{"formula": "ZnMoF6(11-20)", "sg": "R-3", "case": "film thickness 10.4 Å", "xc": "r²SCAN", "electron affinity [eV]": 6.11}
{"formula": "Zr6AlTe2", "sg": "P31m", "case": "Br replacing Te, substituted fraction x = 1/6", "xc": "r2SCAN-L", "density of states within about 0.4 eV of the Fermi level [states/eV per atom]": 0.793}
{"formula": "BaSr2CaTe4", "sg": "P2/m", "case": "Sb substituting for Te (next to 1 Ba, 2 Ca and 3 Sr), 1 in 16", "xc": "DD-r2SCANH", "net spin moment of the cell [μB]": 1, "largest spin moment on one atom [μB]": 0.474}
{"formula": "AuZn5(10-10)", "sg": "P-62m", "case": "film thickness 4.1 Å", "xc": "vdW-DF2", "work function [eV]": 4.49}
{"formula": "BaTa2O6", "sg": "P-31m", "case": "(11-20) surface, 10.7 Å film", "experimental value": "bulk BaTa2O6 (orthorhombic): band gap 4.1 eV", "xc": "BLYP", "calculated band gap [eV]": 4.01}
{"formula": "W2TiMoSe8", "sg": "Pmm2", "case": "P replacing Se (next to 1 Ti and 2 W), substituted fraction x = 1/16", "xc": "optPBE-vdW", "remark": "doubtful: the average over energy may be far from the value at the Fermi level itself, and can even change the other way", "density of states within about 0.4 eV of the Fermi level [states/eV per atom]": 0.353}
{"formula": "BaRh3Ge2", "sg": "Imma", "case": "As replacing Ge, substituted fraction x = 1/12", "xc": "optPBE-vdW", "density of states within about 0.4 eV of the Fermi level [states/eV per atom]": 0.387}
{"formula": "Ba2Ca2SbBiS", "sg": "I4mm", "xc": "SevenNet-0 (machine-learned potential)", "remark": "without LO-TO splitting", "highest zone-center phonon frequency [cm-1]": 337}
{"formula": "MnGaSi(001)", "sg": "I4/mmm", "case": "film thickness 9.2 Å", "xc": "PBEsol+DMFT", "largest lasting moment of a d shell in the paramagnet [μB]": 0.187, "largest instantaneous moment of a d shell [μB]": 1.782, "mass enhancement of the quasiparticles": 1.218}
{"formula": "SrGa5", "sg": "P6/mmm", "case": "(11-20) surface, 11.4 Å film", "xc": "GGA-PBEsol", "remark": "doubtful", "density of states within about 0.2 eV of the Fermi level [states/eV per atom]": 0.488}
{"formula": "FeSi2", "sg": "P4/mmm", "case": "Co substituting for Fe, 12.5% Co", "xc": "GGA-PBEsol", "lattice constant a [Å]": 2.677, "lattice constant c [Å]": 5.109, "mean distance from the doped site to its 8 nearest neighbours [Å]": 2.357, "change in volume per atom [%]": 0.063}
{"formula": "Cu2Cr3AsS8", "sg": "R-3m", "case": "neutral H at an interstitial site, 28-atom supercell, referenced to the pure elements", "xc": "DFT-LDA", "remark": "doubtful: it includes the strain energy of another functional's geometry", "formation energy [eV]": 0.08}